{"formula": "La2RhGa4Sn2", "sg": "I4/mmm", "xc": "r²SCAN", "ε2 at 0.5 eV excluding the intraband (Drude) term": 32, "ε2 at 0.75 eV excluding the intraband (Drude) term": 29, "ε2 at 1 eV excluding the intraband (Drude) term": 40, "ε2 at 1.25 eV excluding the intraband (Drude) term": 39, "ε2 at 1.5 eV excluding the intraband (Drude) term": 29, "ε2 at 2 eV excluding the intraband (Drude) term": 23}
{"formula": "La2RuCu3", "sg": "Cm", "xc": "r²SCAN", "ε2 at 0.5 eV excluding the intraband (Drude) term": 77, "ε2 at 0.75 eV excluding the intraband (Drude) term": 58, "ε2 at 1 eV excluding the intraband (Drude) term": 41, "ε2 at 1.25 eV excluding the intraband (Drude) term": 36, "ε2 at 1.5 eV excluding the intraband (Drude) term": 32, "ε2 at 2 eV excluding the intraband (Drude) term": 24}
{"formula": "HfMn3Rh4", "sg": "Im-3m", "xc": "r²SCAN", "ε2 at 0.5 eV excluding the intraband (Drude) term": 33, "ε2 at 0.75 eV excluding the intraband (Drude) term": 17, "ε2 at 1 eV excluding the intraband (Drude) term": 19, "ε2 at 1.25 eV excluding the intraband (Drude) term": 42, "ε2 at 1.5 eV excluding the intraband (Drude) term": 31, "ε2 at 2 eV excluding the intraband (Drude) term": 16}
{"formula": "Ga4Bi", "sg": "Imma", "xc": "r²SCAN", "ε2 at 0.5 eV excluding the intraband (Drude) term": 156, "ε2 at 0.75 eV excluding the intraband (Drude) term": 127, "ε2 at 1 eV excluding the intraband (Drude) term": 96, "ε2 at 1.25 eV excluding the intraband (Drude) term": 78, "ε2 at 1.5 eV excluding the intraband (Drude) term": 70, "ε2 at 2 eV excluding the intraband (Drude) term": 35}
{"formula": "Ca2Rh5AgB2", "sg": "P4/mbm", "xc": "r²SCAN", "ε2 at 0.5 eV excluding the intraband (Drude) term": 37, "ε2 at 0.75 eV excluding the intraband (Drude) term": 29, "ε2 at 1 eV excluding the intraband (Drude) term": 28, "ε2 at 1.25 eV excluding the intraband (Drude) term": 25, "ε2 at 1.5 eV excluding the intraband (Drude) term": 25, "ε2 at 2 eV excluding the intraband (Drude) term": 21}
{"formula": "Sc3Au2In3", "sg": "P-62m", "xc": "r²SCAN", "ε2 at 3 eV excluding the intraband (Drude) term": 14, "ε2 at 5 eV excluding the intraband (Drude) term": 7.2}
{"formula": "MgRuRhGe", "sg": "F-43m", "xc": "r²SCAN", "ε2 at 3 eV excluding the intraband (Drude) term": 11, "ε2 at 5 eV excluding the intraband (Drude) term": 5.4}
{"formula": "Zr2Ni5Ir", "sg": "Pbam", "xc": "r²SCAN", "ε2 at 3 eV excluding the intraband (Drude) term": 28, "ε2 at 5 eV excluding the intraband (Drude) term": 9.9}